DFT results

formula & case & theory & remark & impurity segregation energy from substitutional solution in bulk rhodium, energetically most favourable site (negative if bound) [eV] \\
\hline
Mg-doped Rh Σ5 (210)[001] symmetric tilt grain boundary (fcc) & solute coverage of one atom per 0.81 nm² & GGA-PBEsol & the same calculation in r2SCAN missed its lab check & -0.53 \\